## threefold-coordinated Ga atom with one dangling bond and three N neighbours, near the interface between SiO2 and the polar faces of Al0.25Ga0.75N, 0.6 Å into the Al0.25Ga0.75N from interface 1, the metal face, (0001), of Al0.25Ga0.75N against SiO2, total charge 0, reaction: among the atoms of Ga-H + H2O, a step that breaks Ga-H, Ga-O and O-H and forms Al-O, Ga-O and H-H
RPBE results
remark: one path at one site in one model; may include a change elsewhere in the stack; not checked against measurements
reaction energy: 0.87 eV

## unsaturated bond on a Ge atom bonded to three other Ge atoms, close to the interface of GeO2 on Ge(001), 0.9 Å into the Ge from interface 1, total charge 0, reaction: Ge-F + H2O → Ge-OH + HF
HISS results
remark: one path at one site in one model; an end point may not be fully relaxed; not checked against measurements
reaction energy: 0.12 eV

## trivalent Si center back-bonded to two N atoms and one O atom near the Si(001)/Si2N2O interface, 3.4 Å into the amorphous Si2N2O from interface 2, total charge 0, reaction: Si• + HF → Si-F + H
r²SCAN+rVV10 results
remark: one path at one site in one model; the released atom ends up bonded, not free; an end point may not be fully relaxed; the reactants have a lower arrangement; not checked against measurements
reaction energy: -1.15 eV

## an O vacancy near the interface of amorphous HfO2 on monolayer WSe2, 6.3 Å into the amorphous HfO2 from interface 1, total charge 0, reaction: among the atoms of the O vacancy + H2, a step that breaks Hf-O, Hf-O, Hf-O and Hf-H and forms Hf-H and Hf-O
HISS results
remark: one path at one site in one model; the start differs between HSE06 and r2SCAN; not checked against measurements
reaction energy: -0.08 eV

## a regular O atom near the interface of Al2O3 on As-terminated In0.5Ga0.5As(001), 1.5 Å into the amorphous Al2O3 from interface 1, the upper As-terminated (001) face of In0.5Ga0.5As against Al2O3, total charge +1, reaction: H in a bond of the channel → H on the interface's O
r²SCAN results
remark: one path at one site in one model; an end point may not be fully relaxed; the path dips below its start; the reactants have a lower arrangement; not checked against measurements
reaction energy: -0.44 eV

## regular O atom near the interface of SiO2 on 4H-SiC(1-100), 2.0 Å into the amorphous SiO2 from interface 1, total charge +1, reaction: among the atoms of H in a bond of the channel, a step that breaks C-H and forms O-H
HSE06 results
remark: one path at one site in one model; the products have a lower arrangement; not checked against measurements
reaction energy: 0.20 eV

## a regular As-As bond near the interface of Al2O3 on As-terminated GaAs(001), 1.5 Å into the GaAs from interface 2, the lower As-terminated (001) face of GaAs against Al2O3, total charge 0, reaction: among the atoms of As-As + H2, a step that breaks As-As, As-H, As-H, O-Al and Al-H and forms As-H, As-H and As-H
r²SCAN+rVV10 results
remark: one path at one site in one model; not checked against measurements
reaction energy: -0.32 eV

## a Si dangling bond (backed by one Ge, one O and one Si) near the interface of HfO2/SiO2 on Si0.5Ge0.5(001) strained to Si, 0.7 Å into the Si0.5Ge0.5 from interface 1, the upper (001) face of Si0.5Ge0.5 against SiO2, total charge 0, reaction: among the atoms of Si• + H2S, a step that breaks Ge-Si, Hf-S and S-H and forms Si-H and Si-S
r²SCAN+rVV10 results
remark: one path at one site in one model; not checked against measurements
reaction energy: 0.06 eV

## unsaturated bond on a Ge atom bonded to three other Ge atoms, close to the interface of Al2O3 on Ge(001), 0.7 Å into the Ge from interface 1, the upper (001) face of Ge against Al2O3, total charge 0, reaction: Ge-H + H′2 → Ge-H′ + HH′
RPBE results
remark: one path at one site in one model; an end point may not be fully relaxed; the path dips below its start; not checked against measurements
reaction energy: 0.00 eV

## a Ge dangling bond (backed by two Si and one Ge) near the interface of SiO2 on relaxed Si0.75Ge0.25(001), 1.4 Å into the Si0.75Ge0.25 from interface 1, total charge 0, reaction: Ge• + H2O → Ge-OH + H
RPBE results
remark: one path at one site in one model; the released atom ends up bonded, not free; the products have a lower arrangement; not checked against measurements
reaction energy: 0.80 eV

## normal Si–O bond close to the interface of HfO2/SiO2 on Si(110), 1.0 Å into the amorphous SiO2 from interface 1, the upper (110) face of Si against SiO2, total charge 0, reaction: among the atoms of Si-O + H2, a step that breaks H-H and forms O-H and Si-H
r²SCAN+rVV10 results
remark: one path at one site in one model; may include a change elsewhere in the stack; the reactants have a lower arrangement; not checked against measurements
reaction energy: 0.96 eV

## a Ge dangling bond (backed by two Ge and one O) near the interface of HfO2 on Ge(001), 0.4 Å into the Ge from interface 2, the lower (001) face of Ge against HfO2, total charge 0, reaction: Ge-H + H′2 → Ge-H′ + HH′
HSE06 results
remark: one path at one site in one model; an end point may not be fully relaxed; the path dips below its start; not checked against measurements
reaction energy: 0.00 eV